Crystal & Case & Method & Remark & Shortest Zr–N bond length [angstrom] & Maximum Zr–N bond length [angstrom] & Shortest Zr–C bond length [angstrom] & Maximum Zr–C bond length [angstrom] & Adsorbate–substrate bond distance d(Zr–O) [angstrom] & Height h above the top non-H atom of the adsorbate-free slab [angstrom] \\
\hline
Si0.5Ge0.5(100) with Si–OH and Ge–H on every dimer, alternating sides along the dimer row & Zr atom (in C11H24N3Zr; bonded to 3 N and 5 C, and to O of the surface) of reacted ZrCp(NMe2)3 (turned into C11H24N3Zr (with H from the slab, on O)), 0.82 nm⁻² coverage & r²SCAN+rVV10 & one random arrangement of the alloy; other products may be lower & 2.09 & 2.43 & 2.53 & 2.59 & 2.08 & 2.1 \\